{"compound": "orthorhombic WMoGeSi3", "space_group": "Cmcm", "system": "Ga substitutional on Ge, 25% Ga-doped", "method": "DFT-PBEsol", "N(E) within ~0.4 eV of EF [states/eV per atom]": 0.216}
{"compound": "TiWB2", "space_group": "Pmc21", "system": "neutral B interstitial, 32-atom cell, from the pure elements", "method": "DFT-PBEsol", "defect formation enthalpy ΔHf [eV]": 3.7}